{"formula": "tetragonal CoPt2W", "sg": "I4/mmm", "case": "spin-polarized, FM", "xc": "PBEsol", "remark": "doubtful: the average over energy may be far from the value at the Fermi level itself, and can even change the other way", "DOS within ~0.4 eV of EF [states/eV per atom]": 1.057}